## AlScSnZn (Pmmm, no. 47)
DFT-HSE06 results
lowest zone-centre optic mode frequency (negative when imaginary): 98.77 cm⁻¹

## CdCu4S4Se4Si2Zn (P1, no. 1), uniaxially strained by +0.5% along [010]
DFT-r2SCAN results
atomic volume: 20 A^3/atom

## Ga6As3Sb2Bi (C2/m)
DFT-r2SCAN results
electronic DOS in a window of about ±0.4 eV centered on the Fermi energy: 0.425 states/eV per atom

## La3CdO4 (Pm-3m)
DFT-r2SCAN results
atomic volume: 17 A^3/atom